Simulation summary

VNbS₃ in P1̄
functional: r²SCAN+rVV10
crystallographic density D_x: 4.60 g/cm^3
E_hull (compound itself excluded from the hull): 29 meV per atom
cohesive energy: 5.53 eV/atom
Fermi-level density of states: 0.18 per eV per atom

Ni₄ScSi₃ in Amm2
functional: DFT (r2SCAN)
crystallographic density D_x: 6.07 g/cm^3
E_hull (compound itself excluded from the hull): 45 meV per atom
cohesive energy: 5.25 eV/atom
Fermi-level density of states: 0.51 per eV per atom

Nb₂GaAgS₅ in P2₁/m
functional: r²SCAN+rVV10
crystallographic density D_x: 4.89 g/cm^3
E_hull (compound itself excluded from the hull): 281 meV per atom
cohesive energy: 4.66 eV/atom
Fermi-level density of states: 0.32 per eV per atom

Tc₂Nb₄O₁₅ in C2/c, NSP calculation
functional: DFT (r2SCAN)
crystallographic density D_x: 5.44 g/cm^3
cohesive energy: 6.24 eV/atom
Fermi-level density of states: 0.348 per eV per atom

ZnGa2SiS6 in Pnc2
functional: r²SCAN+rVV10
crystallographic density D_x: 3.34 g/cm^3
E_hull (compound itself excluded from the hull): 26 meV per atom
cohesive energy: 3.93 eV/atom

NiLa₄Sb₅ in Cmcm
functional: r²SCAN+rVV10
crystallographic density D_x: 6.45 g/cm^3
E_hull (compound itself excluded from the hull): 55 meV per atom
cohesive energy: 4.80 eV/atom
Fermi-level density of states: 0.21 per eV per atom

BaMo₂O₇ (barium dimolybdate) in P1̄, NSP calculation
functional: DFT (r2SCAN)
crystallographic density D_x: 4.84 g/cm^3
cohesive energy: 5.78 eV/atom

Cu₄GeO₄ in C2/m
functional: DFT (r2SCAN)
crystallographic density D_x: 6.46 g/cm^3
E_hull (compound itself excluded from the hull): 33 meV per atom
cohesive energy: 4.34 eV/atom
Fermi-level density of states: 0.04 per eV per atom

NbSnCoO₆ in P4₂nm
functional: r²SCAN+U+rVV10
crystallographic density D_x: 6.27 g/cm^3
E_hull (compound itself excluded from the hull): 74 meV per atom

Sc2Al in P63/mmc
functional: DFT (r2SCAN)
crystallographic density D_x: 3.04 g/cm^3
cohesive energy: 4.26 eV/atom
Fermi-level density of states: 0.902 per eV per atom

KSb in P21/c
functional: LAK
crystallographic density D_x: 3.37 g/cm^3
expt.: density = 3.52 g/cm³ (X-ray)

Bi₃S₅ in C2/m
functional: r²SCAN+rVV10
crystallographic density D_x: 6.58 g/cm^3
E_hull (compound itself excluded from the hull): 35 meV per atom
cohesive energy: 3.27 eV/atom